scalar-relativistic r2SCAN run on an isolated pair of neutral P and Ca atoms, lowest electronic state found, positive if the Ca end is positive finished: dipole moment μ at an interatomic distance of 1 Å = 3.04 D, dipole moment μ at an interatomic distance of 1.1 Å = 1.78 D, dipole moment μ at an interatomic distance of 1.2 Å = 1.88 D, dipole moment μ at an interatomic distance of 1.3 Å = 1.74 D, dipole moment μ at an interatomic distance of 1.4 Å = 1.18 D, dipole moment μ at an interatomic distance of 1.5 Å = 0.70 D